DFT results

InGa5O8F2 in C2/m, No. 12 by rev-vdW-DF2 → magnetic moment per atom 0.00 μ_B/atom
Ta3O in C2/m, No. 12 by r2SCAN → magnetic moment per atom 0.00 μ_B/atom
Cu7Mo3O15(ClO4)(OH) in P1, No. 1 by HSE06 (remark: the magnetic order is undecided) → magnetic moment per atom 0.03 μ_B/atom
CdZn2Sn3O9 in P3c1 by r2SCAN → magnetic moment per atom 0.00 μ_B/atom
silver thioarsenate in Pmn21, No. 31 by r²SCANh → magnetic moment per atom 0.00 μ_B/atom
Ca2Y2Mn2O9 in P321, No. 150 by HSE06 (remark: the magnetic order is undecided) → magnetic moment per atom 0.13 μ_B/atom
Ag2MnTeO6 in P-31c, No. 163 by HSE06+D3 (remark: the magnetic order is undecided) → magnetic moment per atom 0.00 μ_B/atom
Ag16BiB15O32 in P1, No. 1 by r²SCANh → magnetic moment per atom 0.00 μ_B/atom
YNi2Ge2 in I4/mmm, No. 139 by r²SCAN+U → magnetic moment per atom 0.00 μ_B/atom
Mg2Ti3N2 in P-3m1, No. 164 by r2SCAN → magnetic moment per atom 0.00 μ_B/atom
Ba2BiRhO5 in Cmcm, No. 63 by r²SCAN+rVV10 → magnetic moment per atom 0.00 μ_B/atom
Au2SiS3 in P-1 by r²SCAN+rVV10 → magnetic moment per atom 0.00 μ_B/atom
SbO2(NO3) in P21/c, No. 14 by rev-vdW-DF2 → magnetic moment per atom 0.00 μ_B/atom
Hf2Pt2AlSb in P-4m2, No. 115 by r2SCAN → magnetic moment per atom 0.00 μ_B/atom
Rh2TlAs2 in I4/mmm, No. 139 by PBEsol → magnetic moment per atom 0.00 μ_B/atom
PoTe15O48 in R-3, No. 148 by r²SCANh → magnetic moment per atom 0.00 μ_B/atom
CuHf3V8O24 in P-1, No. 2 by PBE0 → magnetic moment per atom 0.00 μ_B/atom
Y2CuPaO6 in R-3m, No. 166 by r2SCAN → magnetic moment per atom 0.00 μ_B/atom
InAlP2 in P41212, No. 92 by r²SCAN+rVV10 → magnetic moment per atom 0.00 μ_B/atom
YZr5N8 in I-4 by r2SCAN → magnetic moment per atom 0.00 μ_B/atom
Zn3B7As2N7 in P3, No. 143 by r2SCAN → magnetic moment per atom 0.00 μ_B/atom
Ba23Sr6BeO30 in P1, No. 1 by PBE0 → magnetic moment per atom 0.00 μ_B/atom
Zr2Ni2Cu5 in C2/m, No. 12 by r2SCAN → magnetic moment per atom 0.00 μ_B/atom
Zn2(NH2)F3 in Cmcm, No. 63 by r2SCAN → magnetic moment per atom 0.00 μ_B/atom